First-principles data

Q: What does PET-OMat-S (machine-learned potential) give for Ru4Ag2Cu5Ni [Cm]?
A: The K_0 is 168 GPa.

Task: estimate the DFT-PBEsol result for Sc5As3Se3 [Pmm2].
Answer: K_0 27 GPa

Q: What does MACE-MPA-0 (machine-learned potential) give for MgHf3Ti2Ni6 [Immm]?
A: The K_0 is 124 GPa.

Q: What does PET-MAD-S 1.6 (machine-learned potential) give for CsCuF3 [I4/mcm]?
A: The K_0 is 40 GPa.

Q: What does PET-MAD-S 1.6 (machine-learned potential) give for MgLaAu4Zn2 [R-3m]?
A: The K_0 is 83 GPa.

Q: What does DFT-r2SCAN give for Sc4GeBiTe2 [P2/m]?
A: The K_0 is 68 GPa.

Q: What does PET-OMAD-S (machine-learned potential) give for Cd2SnGePSb3 [P1]?
A: The K_0 is 48 GPa.

Task: estimate the PET-OMat-S (machine-learned potential) result for Y6Zn3SiGe2 [C2/m].
Answer: K_0 67 GPa

Task: estimate the PET-MAD-S 1.6 (machine-learned potential) result for YScTe4 [C2/c].
Answer: K_0 36 GPa

Task: estimate the EAM (force field) result for Pt2AuAg8 [C2/m].
Answer: K_0 121 GPa

Q: What does MACE-MPA-0 (machine-learned potential) give for Pt3Te8 [R-3]?
A: The K_0 is 44 GPa.

Task: estimate the SevenNet-0 (machine-learned potential) result for CuHg2GaTe4 [I-42m].
Answer: K_0 41 GPa

Q: What does DFT-PBEsol give for TaNO [I41md]?
A: The K_0 is 216 GPa.

Task: estimate the PET-OMat-S (machine-learned potential) result for Co5Ir7 [Cmmm].
Answer: K_0 228 GPa

Q: What does DFT-PBEsol give for Sc2ZrNiCu2Al3 [Amm2]?
A: The K_0 is 119 GPa.

Task: estimate the DFT-r2SCAN result for AgHg2GaSe4 [I-42m].
Answer: K_0 54 GPa

Q: What does PET-OMAD-S (machine-learned potential) give for ScInN2 [Pmc21]?
A: The K_0 is 136 GPa.

Q: What does DFT-PBEsol give for Nb2MoGa2 [P4/mbm]?
A: The K_0 is 196 GPa.

Task: estimate the DFT-r2SCAN result for Y3InIr4O14 [R-3m].
Answer: K_0 218 GPa

Q: What does SevenNet-0 (machine-learned potential) give for TiNb2C [P63/mmc]?
A: The K_0 is 175 GPa.

Task: estimate the DFT-PBEsol result for Rh2Ni3 [R-3m].
Answer: K_0 240 GPa

Q: What does DFT-r2SCAN give for PdIn [Pm-3m]?
A: The K_0 is 134 GPa.

Q: What does MACE-MPA-0 (machine-learned potential) give for Mn8P2Sb5As [Cm] (remark: doubtful)?
A: The K_0 is 63 GPa.

Task: estimate the PET-OMAD-S (machine-learned potential) result for Sc4Hf4Bi3As [I4mm].
Answer: K_0 86 GPa

Q: What does PET-OMat-S (machine-learned potential) give for Ag5Al4 [I4/mmm]?
A: The K_0 is 90 GPa.

Q: What does SevenNet-l3i5 (machine-learned potential) give for Ta4Nb2Al7 [R3m]?
A: The K_0 is 160 GPa.

Task: estimate the DFT-PBEsol result for TiAuAl [P-6m2].
Answer: K_0 143 GPa

Task: estimate the PET-MAD-S 1.6 (machine-learned potential) result for RbLiH2Br4 [I222].
Answer: K_0 12 GPa

Q: What does SevenNet-l3i5 (machine-learned potential) give for Co6HfZr2Si6 [I4/mmm]?
A: The K_0 is 188 GPa.

Q: What does DFT-r2SCAN give for MoZr2N3 [P21/m]?
A: The K_0 is 264 GPa.

Q: What does MACE-MPA-0 (machine-learned potential) give for Ga5N2As2Sb [R3m]?
A: The K_0 is 70 GPa.

Q: What does PET-OMat-S (machine-learned potential) give for MgNi2In [P63/mmc]?
A: The K_0 is 101 GPa.